Task: estimate the r²SCAN+rVV10 on rescaled r²SCAN geometries result for O bound to the Si vacancy in Ti3SiC2 [P63/mmc] (remark: not checked against measurements; the lowest interstitial has a host atom off its site, which may take a high barrier to reach).
Answer: log10 of the vacancy concentration per host atom required to trap 50% of the O at 100 °C -18.5, log10 of the vacancy concentration per host atom required to trap 50% of the O at 400 °C -10.3 and log10 of the vacancy concentration per host atom required to trap 50% of the O at 800 °C -6.5

Task: estimate the PBEsol on rescaled r²SCAN geometries result for O bound to the Ti vacancy in Ti2AlN [P63/mmc] (remark: not checked against measurements).
Answer: log10 of the vacancy concentration per host atom required to trap 50% of the O at 100 °C -2.3, log10 of the vacancy concentration per host atom required to trap 50% of the O at 400 °C -1.5 and log10 of the vacancy concentration per host atom required to trap 50% of the O at 800 °C -1.1